{"formula": "freestanding ZrO2 membrane with (010) faces and 6 cation layers, derived from the monoclinic P21/c polymorph", "case": "with 4 H2O taken up on each face per 27 Å² cell", "xc": "r2SCAN+rVV10", "remark": "not checked against measurements", "change from the bulk in the spacing between cation layers 1 and 2 (counted from the surface, mean of both faces) [%]": 0.4, "change from the bulk in the spacing between cation layers 2 and 3 (counted from the surface, mean of both faces) [%]": 0.1, "change from the bulk in the spacing between cation layers 3 and 4 (counted from the surface, mean of both faces) [%]": 0.0}
{"formula": "freestanding Hf0.5Zr0.5O2 membrane with (-101) faces and 8 cation layers, derived from the monoclinic P21/c polymorph", "case": "Hf and Zr in alternate planes, with 1 × (O replaced by 2 Cl) on each face per 35 Å² cell", "xc": "r2SCAN+rVV10", "remark": "not checked against measurements", "change from the bulk in the spacing between cation layers 1 and 2 (counted from the surface, mean of both faces) [%]": -5.2, "change from the bulk in the spacing between cation layers 2 and 3 (counted from the surface, mean of both faces) [%]": 4.0, "change from the bulk in the spacing between cation layers 3 and 4 (counted from the surface, mean of both faces) [%]": 0.2, "change from the bulk in the spacing between cation layers 4 and 5 (counted from the surface, mean of both faces) [%]": 0.4}
{"formula": "a free-standing (110) film of 18 cation layers cut from anatase (I41/amd) TiO2", "case": "bare", "xc": "r2SCAN+rVV10", "remark": "this method missed its lab check", "change from the bulk in the spacing between cation layers 1 and 2 (counted from the surface, mean of both faces) [%]": -41.8, "change from the bulk in the spacing between cation layers 2 and 3 (counted from the surface, mean of both faces) [%]": 24.8, "change from the bulk in the spacing between cation layers 3 and 4 (counted from the surface, mean of both faces) [%]": -15.0, "change from the bulk in the spacing between cation layers 4 and 5 (counted from the surface, mean of both faces) [%]": 10.2, "change from the bulk in the spacing between cation layers 5 and 6 (counted from the surface, mean of both faces) [%]": -6.8, "change from the bulk in the spacing between cation layers 6 and 7 (counted from the surface, mean of both faces) [%]": 5.0}
{"formula": "slab model of the orthorhombic Pca21 HfO2 (111) surface (free-standing, 2 cation layers)", "case": "polar axis c, bare", "xc": "r2SCAN+rVV10", "remark": "this method missed its lab check", "change from the bulk in the spacing between cation layers 1 and 2 (counted from the polarization's positive face) [%]": -0.5}